Computed values

compound	space group	case	theory	remark	result
orthorhombic dinickel silicide (Ni2Si)	Pmmn	(010) surface, film thickness 5.6 Å	MGGAC	-	average DOS within approximately ±0.2 eV of the Fermi level 0.616 states/eV per atom
orthorhombic Ge1 Sb1 Y2	Cmcm	-	r²SCAN+SOC	-	average DOS within approximately ±0.2 eV of the Fermi level 0.329 states/eV per atom
hexagonal Zr3Pt2PdZn3 intermetallic	P-62m	(10-10) surface, film thickness 6.2 Å	DFT (LDA)	-	average DOS within approximately ±0.2 eV of the Fermi level 0.900 states/eV per atom
tetragonal Ta2Nb2Ru intermetallic	I4/mmm	(101) surface, film thickness 9.4 Å	MVS	-	average DOS within approximately ±0.2 eV of the Fermi level 0.660 states/eV per atom
orthorhombic lanthanum nickel telluride La5NiTe2	Pbam	(100) surface, film thickness 12.1 Å	DFT (PBEsol)	-	average DOS within approximately ±0.2 eV of the Fermi level 1.391 states/eV per atom
tetragonal hafnium niobium silicide HfNb2Si2	P4/mbm	(100) surface, film thickness 13.6 Å	DFT (LDA)	-	average DOS within approximately ±0.2 eV of the Fermi level 0.657 states/eV per atom
trigonal Cu4Al intermetallic	P-3m1	(10-10) surface, film thickness 9.1 Å	vdW-DF3-opt1	-	average DOS within approximately ±0.2 eV of the Fermi level 0.319 states/eV per atom
Ti3Pd4In2	P-3m1	(10-10) surface, 7.7 Å film	r²SCAN+D3(BJ)	-	average DOS within approximately ±0.2 eV of the Fermi level 0.772 states/eV per atom; spin polarisation in the vicinity of the Fermi level -3.57 %; maximum local spin moment 0.888 Bohr magnetons
MgNb2Rh3	P4/mmm	(110) surface, 6.2 Å film	DFT (PBEsol)	-	average DOS within approximately ±0.2 eV of the Fermi level 0.884 states/eV per atom
V2MoCr	P4/mmm	(110) surface, 8.4 Å film	r²SCAN+rVV10	-	average DOS within approximately ±0.2 eV of the Fermi level 0.975 states/eV per atom
TaMoSi	-	(010) film, about 12 Å thick ({100} on the underlying tetragonal axes), with Nb for the outermost Ta	DFT (PBEsol)	-	average DOS within approximately ±0.2 eV of the Fermi level 0.846 states/eV per atom
tetragonal Hf3MnIr2 intermetallic	P4/mmm	-	hybrid DFT (HSE06)	-	average DOS within approximately ±0.2 eV of the Fermi level 0.377 states/eV per atom
Ce2Si7	Cmmm	(110) surface, 11.4 Å film	DFT (r2SCAN)	doubtful: the average over energy may be far from the value at the Fermi level itself, and can even change the other way	average DOS within approximately ±0.2 eV of the Fermi level 0.762 states/eV per atom
tetragonal Ti2Pd2In intermetallic	P4/mbm	(100) surface, film thickness 14.7 Å	DFT (r2SCAN)	-	average DOS within approximately ±0.2 eV of the Fermi level 0.913 states/eV per atom
tetragonal CaMgLa2 intermetallic	P4/mmm	(110) surface, film thickness 8.5 Å	HSE03+SOC	-	average DOS within approximately ±0.2 eV of the Fermi level 0.756 states/eV per atom
rhombohedral platinum nickel silicide Pt2NiSi4	R-3m	-	DFT (r2SCAN)	-	average DOS within approximately ±0.2 eV of the Fermi level 0.322 states/eV per atom
hexagonal scandium palladium aluminum silicide Sc3PdAl3Si2	P-62m	(10-10) surface, film thickness 17.1 Å	DFT (r2SCAN)	-	average DOS within approximately ±0.2 eV of the Fermi level 0.357 states/eV per atom
hexagonal gold antimonide Au2Sb	P63/mmc	(11-20) surface, film thickness 8.3 Å	DFT (PBEsol)	doubtful	average DOS within approximately ±0.2 eV of the Fermi level 0.489 states/eV per atom
orthorhombic TiTaNbMo6 intermetallic	Fmm2	(100) surface, film thickness 9.1 Å	DFT (PBEsol)	doubtful	average DOS within approximately ±0.2 eV of the Fermi level 0.996 states/eV per atom
tetragonal AuCu4 intermetallic	I4/mmm	(110) surface, film thickness 3.8 Å	DFT (PBEsol)	-	average DOS within approximately ±0.2 eV of the Fermi level 0.373 states/eV per atom
orthorhombic hafnium ruthenium silicide HfRuSi	Pnma	(010) surface, film thickness 6.1 Å	vdW-DF-cx	-	average DOS within approximately ±0.2 eV of the Fermi level 0.632 states/eV per atom
NbRh2Al3	P4/mmm	(110) surface, 10.4 Å film	HSEsol+SOC	-	average DOS within approximately ±0.2 eV of the Fermi level 0.449 states/eV per atom
tetragonal SrAgIn2Sn intermetallic	I4mm	(100) surface, film thickness 4.6 Å	DFT (r2SCAN)	-	average DOS within approximately ±0.2 eV of the Fermi level 0.518 states/eV per atom
PdCuGa intermetallic	-	(100)-oriented film, approximately 8 Å thick, with Pt on the outermost Cu sites	DFT (PBEsol)	doubtful	average DOS within approximately ±0.2 eV of the Fermi level 0.395 states/eV per atom